When MoF$_6$ adsorbed on the clean anatase TiO$_2$(101) surface (molecular adsorbate, areal density 0.86 nm⁻²) is calculated with ωB97M-V//r2SCAN+rVV10 (remark: not checked against measurements; at best metastable, as a reacted form is lower in r2SCAN+rVV10), the adsorption energy (negative if bound) is -0.53 eV.
We ran rev-vdW-DF2//r2SCAN+rVV10 on MeSH adsorbed on amorphous SiO2 with 4.1 Si-CH3 per nm² (molecular adsorbate, areal density 0.69 nm⁻²) (remark: not checked against measurements; one small patch, and a learned potential made the glass) and found that its adsorption energy (negative if bound) is -0.43 eV.